Task: estimate the PBE result for HfTiGe2 [Amm2].
Answer: enthalpy of formation -0.46 eV/atom

Task: estimate the PBEsol result for VMnAlB2 [No. 38].
Answer: enthalpy of formation -0.57 eV/atom